First-principles data

Within r²SCAN, monoclinic Au2InMg8 [C2/m] is found to have a bare Drude plasma energy of 5.64 eV, a lowest of the three principal unscreened plasma energies of 4.82 eV, a lowest-energy plasmon of 10.70 eV, a −ε1/ε2 at 633 nm of 1.5, a solar absorptance of an opaque sample of 19 % and a luminous transmittance of a 10 nm thick film of 23 %.

Within r²SCAN, cubic EuKPd4 [F-43m] is found to have an atomic volume of 20 Å^3/atom.

Within r²SCAN+U, monoclinic KLiMnO2 [C2/m] is found to have an elastic tensor component C11 of 126 GPa, an elastic tensor component C12 of 43.5 GPa, an elastic tensor component C13 of 37.2 GPa, an elastic tensor component C22 of 114 GPa, an elastic tensor component C23 of 29.5 GPa and an elastic tensor component C33 of 96.1 GPa.

Within r²SCAN+U, ludwigite-type BFe2MgO5 is found to have an effective electron mass in the c direction of 20 m₀.

Within r²SCAN, Pd4CuGaAs [P4/mmm] is found to have an average atomic basin volume of palladium from Bader analysis of 16.7 Å³, an average atomic basin volume of copper from Bader analysis of 11.3 Å³, an average atomic basin volume of gallium from Bader analysis of 11.8 Å³ and an average atomic basin volume of arsenic from Bader analysis of 15.2 Å³.

Within r²SCAN, tetragonal Fe2NNiPt [P4/mmm] is found to have an atomic volume of 11 Å^3/atom.

Within r²SCAN, hexagonal Hf4N3P [P63/mmc] is found to have an E_f of -1.7 eV atom⁻¹.

triclinic Cr2Mn3NbO24P6 [P1] was studied in r²SCAN+U, where its atomic volume equals 12 Å^3/atom.

Within r²SCAN, tetragonal Al3LaRh [I4mm] is found to have an E_f of -0.7 eV atom⁻¹.

Within r²SCAN+rVV10 shifted to the HSE06 gap, monoclinic antimony selenide [P21/m] is found to have a theoretical blueshift of the absorption onset from the bandgap of 0.35 eV, an energy at which direct absorption first reaches 10 per micrometre of 1.38 eV, an α at 589 nm (direct transitions only) of 47 per μm and an ideal PCE at 0.5 μm absorber thickness (direct transitions only) of 11.6 %.

tetragonal Ge2Ho2Mg [P4/mbm] was studied in r²SCAN, where its smallest germanium–germanium separation d_min equals 2.51 Å, its Mg–Ge nearest-neighbor distance equals 2.86 Å and its Ho–Ge nearest-neighbor distance equals 2.92 Å.

triclinic Ba2SSe3 [P1] was studied in r²SCAN+rVV10, where its band gap pressure coefficient equals -28.7 meV/GPa, its theoretical derivative of the band gap with respect to ln V equals 1.02 eV, its theoretical hydrostatic deformation potential of the lowest direct gap (dE/d ln V) equals 0.75 eV and its B equals 35.5 GPa.